At the HSE06 ΔSCF on r2SCAN geometries level, a Zn atom (neighbours O at 1.92, 1.96, 2.04 and 2.21 Å; nearest metal Zn at 2.87 Å; 3.07 Å from the defect) at an O vacancy (charge +2; the missing O was bonded to 2 In and 2 Zn; nearest metals Zn at 2.3 Å, Zn at 3.1 Å, In at 3.1 Å and In at 3.2 Å) in low-density non-crystalline InGaZnO4 (mass density 5.24 g/cm³) (remark: not checked against measurements; a learned potential made the glass; without the cell's charged background, about 0.2 eV higher per unit of positive charge) shows a core-electron binding energy shift ΔCEBE of Zn 2p from the Zn mean in the defect-free film of 0.01 eV.

According to r2SCAN molecular dynamics, a recoiling As atom in GaAs (F-43m) (bonded to 4 Ga, 144-atom cell at 0 K, kicked about 3° off [100], 52° from pointing at a bonded neighbour, on a line that passes 1.9 Å from the Ga atom 4.3 Å ahead, one trajectory after a recoil of 13.1 eV) has a kinetic energy of the primary knock-on atom at 62.1 fs of 3.23 eV, a kinetic energy of the primary knock-on atom at 92.14 fs of 0.76 eV, a kinetic energy of the primary knock-on atom at 137.14 fs of 0.27 eV, a kinetic energy of the primary knock-on atom at 204.64 fs of 0.16 eV, a kinetic energy of the primary knock-on atom at 302.14 fs of 0.17 eV and a kinetic energy of the primary knock-on atom at 452.14 fs of 0.02 eV.

At the PBEsol level, rutile TiO2 ((101) film strained 50% of the way to the lattice of IrO2, space group P21/c, the ideal rutile cell's axes) (remark: the same calculation in PBEsol on the r2SCAN+rVV10 structure missed its lab check) shows an aa component of the electronic dielectric tensor of 7.46, a high-frequency relative permittivity ε∞ in the b direction of 7.33 and an ε∞ along c of 8.83.

At the rev-vdW-DF2 level, Ru_5 on monolayer h-BN (minimum-energy configuration found, non-reacted with the surface) (remark: the same calculation in r2SCAN+rVV10 missed its lab check) shows a cluster binding energy per atom vs. separated adatoms on the surface (positive = bound) of 2.78 eV, an energy to remove one atom from the cluster as an isolated adatom of 4.64 eV, an E_f/atom, referenced to the bulk metal of 3.19 eV, an Eb/n relative to isolated gas-phase atoms (positive = bound) of 3.97 eV and a splitting energy into 3-atom + 2-atom adsorbed clusters of 5.67 eV.

At the r2SCAN+rVV10 level, wurtzite Al0.67Sc0.33N with 8.33% Ga on the cation sublattice ((0001) film, equibiaxial strain -3%, one SQS realization (Al28Sc16Ga4N48), single polarization domain) shows an electronic (clamped-ion) part of the piezoelectric coefficient e33 of -0.76 C/m², an ion-relaxation contribution to e33 of 2.18 C/m² and a clamped-ion C33 of 410 GPa.

At the r2SCAN on r2SCAN+rVV10 geometries level, a Ga atom (bonded to 3 I) of gaseous gallium triiodide (GaI3) (isolated molecule) shows a Bader atomic charge q(Ga) in the electronic ground state of 0.99 e and a final-state partial charge on Ga from Bader analysis, including the charge of the core hole of 1.00 e.

According to scalar-relativistic CCSD(T), the O + Nb system (two neutral atoms in free space) (lowest electronic state found, relative to the separated-atom limit) (remark: not checked against measurements) has an interaction energy ΔE_int at 0.7 Å of 216.2 eV, an interaction energy ΔE_int at 0.8 Å of 119.1 eV, an interaction energy ΔE_int at 0.9 Å of 64.83 eV, an interaction energy ΔE_int at 1 Å of 34.29 eV, an interaction energy ΔE_int at 1.1 Å of 16.58 eV and an interaction energy ΔE_int at 1.2 Å of 5.954 eV.

At the r2SCAN + T-matrix and Boltzmann transport level, Na on C's site in 4H-SiC (P63mc) (4H polytype, hexagonal (h) C site, charge +3, Na relaxed off the site, like an interstitial beside a vacancy, no free-carrier scattering, 1e20 defects/cm³, averaged over directions) (remark: this method missed its lab check on dopants that give free carriers; the defect's scattering is probably a little low) shows a drop in κ_lat at T = 300 K of 68 % and a 300 K thermal resistivity rise due to defects of 4.9 m K/kW.

At the harmonic transition-state theory on optB88-vdW//rev-vdW-DF2 level, the reaction BHOC(CF3)(CHC(CF3)(O))* → hfac* + BH* on Ir(211) (hfac: hexafluoroacetylacetonate) (remark: the same calculation in rev-vdW-DF2 missed its lab check on barriers) shows a log10 k_fwd (s⁻¹) at 200 °C of 3.0, a log10 k_fwd (s⁻¹) at 300 °C of 4.8, a log10 k_fwd (s⁻¹) at 400 °C of 6.1 and a log10 kb (s⁻¹ per site, unit coverages) at 300 °C of 2.3.

According to RPBE + defect scattering theory, P_i in platinum monosilicide (No. 62) (remark: not checked against measurements; the crystal distorts easily, so it may depend on the cell; another form has nearly the same energy) has a direction-averaged residual resistivity per atomic percent in the dilute limit of 48.3 μΩ cm per at.%.

According to r2SCAN+rVV10//rev-vdW-DF2, SiCl2OC(CH3)(CHC(CH3)(O))* → SiClOC(CH3)(CHC(CH3)(O))* + Cl* on the Si-terminated (011) surface of MnP-type RhSi (b < a < c) (remark: the same calculation in rev-vdW-DF2 missed its lab check) has an energy barrier for the surface reaction from the adsorbed initial state of 0.28 eV.

At the r2SCAN+rVV10 level, Y on the Al site at the 180° domain boundary on the (21-30) plane in wurtzite AlN (IDB*, 1 kink/2½ cells, kinks shift with the DW step, ε_biaxial = +2% ⊥ polar axis, q = 0, 1 defect/82 Å² of DW) shows a minimum Y bond length at the lowest-energy domain-wall site of 2.18 Å, a q_Bader(Y) at the most stable domain-wall site of 1.99 e, a shortest yttrium bond in the energetically preferred domain of 2.18 Å and a Bader charge of Y in its preferred domain of 1.99 e.

At the HSE06+rVV10 on r2SCAN+rVV10 geometries level, 1T-HfS2 monolayer, free-standing, with adjacent upper-face and lower-face S vacancies at minimum separation and one Ga atom (adatom at its adsorption site, supercell with 46 sheet atoms) (remark: the spin state depends on the k-mesh) shows a highest occupied level relative to vacuum on the atom side of -4.97 eV and a LUMO energy relative to the vacuum level on the atom's side of -4.69 eV.

According to PBE0-D3(BJ)//ωB97X-D3(BJ), the gas-phase ion-pair formation e⁻ + ZrCpBr2 → ZrCpBr⁺ + Br⁻ + e⁻ (remark: not checked against measurements) has a thermodynamic threshold energy at 0 K of 7.49 eV.

At the rev-vdW-DF2 on r2SCAN+rVV10 geometries level, one HCl molecule in amorphous hydrogenated silicon carbonitride (a-SiCN:H) containing 21 at.% hydrogen (Si46N32C26H28 model) (remark: not checked against measurements; the glass is a bond-switching model; for the intact gas, which may also react with the glass; in some cells counted from a lower form of the glass) shows an E_sol (most stable site, vs. free gas, < 0 if bound, median of 5 cells) of -0.57 eV.

According to HSE06-D3(BJ)//r2SCAN+rVV10, the reaction SnCl2* + F* + SiCl4(g) → SnCl3* + SiFCl3(g) at a top Sn atom (originally bonded to 6 F) on SnF4(001) (1.65 nm^2 surface supercell) (remark: not checked against measurements; a state may be metastable) has an energy of reaction for ligand uptake of -0.12 eV.

According to r2SCAN+rVV10//rev-vdW-DF2, dissociation of adsorbed SiClI2 into SiClI* and I* on Si-terminated t-WSi2(112) (tetragonal) (remark: the same calculation in rev-vdW-DF2 missed its lab check) has an energy barrier for the surface reaction from the adsorbed initial state of 0.02 eV.

According to LC-ωPBE-D3(BJ)/SMD//B3LYP-D4, the aqueous cleavage of the Si-Si bond of SiH2-SiH2 in the ring SiH2(SiH2)5 (a cluster model of amorphous silicon) by water (alternative direct route with no adduct rather than the lowest route found, in neat water with 3 additional explicit waters) (remark: this method missed its lab check; rough, as a constrained structure stands in for a saddle) has a free energy of activation ΔG_act (25 °C, max. rise from reactants or any prior minimum) of 147.2 kJ mol⁻¹.

At the RPBE on rescaled r2SCAN geometries level, the bound vacancy–fluorine pair in metallic silver (No. 225) (F coordinated by 12 Ag) (remark: not checked against measurements) shows a binding energy of interstitial fluorine to the vacancy excluding ZPE (positive for attraction) of 1.10 eV.

According to r2SCAN, S replacing Al at the (112)[1-10] STGB in θ-CuAl2 (A = 0.83 nm² per solute) (remark: not checked against measurements) has a minimum segregation energy over all sites, relative to a substitutional site in bulk CuAl2 (negative if bound) of -0.43 eV.

At the rev-vdW-DF2 level, the band of the antisymmetric N-H stretch of weakly hydrogen-bonded NH2 bonded to Al and Hf (one mode per cell) at the reacting site after the step N-H* + Hf(NMe2)4 → N-Hf(NMe2)3* + HNMe2 on AlN(10-10), with one NH2 on each top Al and one H on each top N (0.9 nm² cell) (remark: not checked against measurements; the product may have lower forms) shows an integrated IR absorption intensity per cell, polarised along the surface normal of 1.5 km/mol.

At the PBEsol ΔSCF on r2SCAN geometries level, Ge on Ga's site next to a vacancy of N in wurtzite GaN (P63mc) (charge 0, atom: Ga with 3 N at 1.96 to 1.98 Å, 1.8 Å from the defect) (remark: such values missed their lab check, which had only other elements) shows a Ga 2p BE shift vs. pristine crystal of -0.15 eV.

According to ωB97M-V//ωB97X-D3(BJ), the gas-phase ion-pair formation e⁻ + 1-C6H12 → CH3CH2CH2CHCHCH2⁺ + H⁻ + e⁻ (parent molecule: 1-hexene) (remark: not checked against measurements) has a thermodynamic threshold energy at 0 K of 9.99 eV.

According to PBEsol ΔSCF on HSE06 geometries, an O atom (bonded to 1 Si at 1.72 Å and 2 Al at 1.83 to 1.85 Å; 4.2 Å from the defect's centre; 1.3 Å into the amorphous Al2O3 from the interface) at an O vacancy with added F (charge -1; 1.1 Å into the amorphous Al2O3 from the interface) in a stack of amorphous SiO2 with an amorphous Al2O3 overlayer (remark: atoms' shifts narrowly missed their lab check; one small model of the interface; atoms move off their sites) has an O 1s binding energy shift with respect to the same atom without the defect of -0.92 eV, an O 1s core-level shift in the initial-state approximation, with respect to the same atom in the absence of the defect of -0.77 eV and a final-state relaxation contribution to the O 1s BE shift vs. the same atom with no defect of -0.15 eV.

At the r2SCAN+rVV10 level, a free-standing (110) film of 18 cation layers cut from anatase (I41/amd) TiO2 (bare) (remark: not checked against measurements) shows a surface energy γ (mean of both faces) of 1.5 J/m² and a size of the vacuum-level shift from one face to the other of 0.00 eV.

At the r2SCAN on r2SCAN+rVV10 geometries level, the adsorbed product of the step O-SiCl3* + NH3 → O-SiCl2(NH2)* + HCl (earlier: SiCl4 binds at O-H and loses Cl as HCl) on α-cristobalite SiO2 (101) with silanol number αOH = 4.9 nm⁻² (single silanols) (coverage 0.61 × 10¹⁴ cm⁻²) (remark: the product may have lower forms) shows an adsorption-induced vacuum level shift ΔE_vac (relative to the surface without adsorbate) of -0.18 eV.

At the rev-vdW-DF2 level, gaseous Ag(C10H22O5)(hfac) (C10H22O5 has SMILES COCCOCCOCCOCCOC) (from the crystal with space group P21/c, 4 formula units per primitive cell) shows a dipole moment magnitude of 7.80 D and a mean r(Ag–O) of 2.499 Å.

At the ωB97M-V//ωB97X-D3(BJ) level, loss of H⁺ from gas-phase CH2FCH2F⁺ leaving neutral CH2FCHF (parent molecule: 1,2-difluoroethane) (remark: not checked against measurements) shows a dissociation energy at 0 K of 6.38 eV.

At the optB88-vdW//rev-vdW-DF2 level, CH3CH(CH3)NH* → CH3CH(CH3)N* + H* on the Si-terminated CoSi2(111) surface (remark: not checked against measurements) shows a surface reaction energy ΔE, each adsorbate in its own cell of 0.76 eV.

According to r2SCAN+rVV10, a free-standing HfO2 slab (parent phase: antipolar orthorhombic Pbca, orientation: (001), cation layers: 6) (Miller indices referred to a 10.0 × 5.2 × 5.0 Å cell, 5 H2O adsorbed per 52 Å² surface cell on each side) (remark: not checked against measurements; some molecules are loosely bound and turn easily; sensitive to the arrangement of H) has a size of the vacuum-level shift from one face to the other of 0.01 eV and a shift in bulk-based ionization potential from the bare-slab value (averaged over both surfaces) of -1.54 eV.

According to ωB97M-V/SMD//B3LYP-D4 with 12 explicit outer waters, aqueous-phase [NbO(NO3)(OH)2(H2O)2] (octahedral, singlet, ligand bound by 1 O; ligand, in any protonation state: nitrate) has a total IAO charge on the outer water molecules of 0.29 e.

At the HSE06 on r2SCAN geometries level, an In atom (bonded to 5 O; 3.79 Å from the defect) at interstitial H (charge +1; as a hydroxyl; nearest metals Zn at 2.6 Å, Ga at 2.7 Å, Zn at 2.8 Å, Zn at 2.8 Å and In at 2.9 Å) in amorphous In-Ga-Zn oxide (In:Ga:Zn = 5:1:6) (remark: such values missed their lab check, which had only other elements; a learned potential made the glass) shows a C_Q(¹¹⁵In) of 116 MHz.